Computed values

baddeleyite-type hafnium dioxide, C_{O} defect, 3-coordinate O site, mean O–Hf bond length 2.08 Å, spin-only moments 0 μB (charge +2) and 1 μB (charge +1), charge +2 in a higher-lying local minimum
functional: DFT (r2SCAN)
remark: one charge is never the lowest (negative U); the spin is unsure; a lower electronic state was found; such values missed their lab check
Franck–Condon shift dFC in charge state +2, from the geometry of charge state +1: 1.17 eV
Huang–Rhys factor S for relaxation in charge state +2 from the geometry of charge state +1: 29
effective phonon energy at charge +2, +2/+1 configuration coordinate: 34 meV
Franck–Condon shift dFC in charge state +1, from the geometry of charge state +2: 1.17 eV
Huang–Rhys factor S for relaxation in charge state +1 from the geometry of charge state +2: 31
effective phonon energy at charge +1, +2/+1 configuration coordinate: 32 meV

beta-Si3N4 (P63/m), Al on Si's site, net spin 1 μB at charge 0 and 0 μB at charge -1
functional: DFT (r2SCAN)
remark: from an extrapolated curve; such values missed their lab check
Franck–Condon shift dFC in charge state 0, from the geometry of charge state -1: 0.34 eV
Huang–Rhys factor S for relaxation in charge state 0 from the geometry of charge state -1: 5.0